Calculated properties

With r2SCAN meta-GGA, we obtain for Tm2TeO6 [P321, no. 150] a mass density of 7.91 g/cc and an E_compound − E_competing phases of -99 meV/atom. Calculations on Ba3(O2)4 [Pmma, no. 51] with r2SCAN meta-GGA yield a mass density of 4.52 g/cc and an energy of cohesion of 4.29 eV per atom. Calculations on Zn2InCl5 [Fd-3m] with r2SCAN+rVV10 yield a mass density of 3.24 g/cc, an E_compound − E_competing phases of 8 meV/atom and an energy of cohesion of 2.86 eV per atom. With r2SCAN meta-GGA, we obtain for LiAgAu2Ti2O6 [Ama2, no. 40] a mass density of 7.96 g/cc, an E_compound − E_competing phases of -2 meV/atom and an energy of cohesion of 5.17 eV per atom. Calculations on Ti4Au4N3 (titanium gold nitride) [P4/mmm, no. 123] with r2SCAN meta-GGA yield a mass density of 11.06 g/cc, an E_compound − E_competing phases of 159 meV/atom, an energy of cohesion of 5.29 eV per atom and a DOS(EF) of 0.40 per eV per atom. With r2SCAN meta-GGA, we obtain for Ni2ZrSb [Pmma] a mass density of 8.39 g/cc, an E_compound − E_competing phases of 210 meV/atom, an energy of cohesion of 4.79 eV per atom and a DOS(EF) of 0.77 per eV per atom. Calculations on Ba2CoO4 [P21/c] with r2SCAN+U yield a mass density of 5.56 g/cc and an E_compound − E_competing phases of -19 meV/atom. Calculations on CuInZrSe2S [P-3m1, no. 164] with r2SCAN+rVV10 yield a mass density of 5.69 g/cc, an E_compound − E_competing phases of 188 meV/atom, an energy of cohesion of 4.42 eV per atom and a DOS(EF) of 0.45 per eV per atom. With r2SCAN meta-GGA, we obtain for Ni4C [Pmma] a mass density of 8.12 g/cc, an E_compound − E_competing phases of 210 meV/atom, an energy of cohesion of 5.02 eV per atom and a DOS(EF) of 0.77 per eV per atom. With r2SCAN meta-GGA, we obtain for Ni3CdN (nickel cadmium nitride) [Pm-3m, no. 221] a mass density of 9.03 g/cc, an E_compound − E_competing phases of -88 meV/atom, an energy of cohesion of 4.06 eV per atom and a DOS(EF) of 0.50 per eV per atom. Calculations on CdZnTe2 (cadmium zinc telluride) [I-42d, no. 122] with r2SCAN+rVV10 yield a mass density of 5.77 g/cc, an E_compound − E_competing phases of 4 meV/atom and an energy of cohesion of 2.53 eV per atom. Calculations on GeS2 [I-4] with r2SCAN+rVV10 yield a mass density of 2.29 g/cc, an E_compound − E_competing phases of 47 meV/atom and an energy of cohesion of 3.76 eV per atom. As measured, GeS2 (phase not stated) has a density of 2.94 g/cm³ (287 K) and a cohesive energy of 3.63 eV per atom (heats of formation).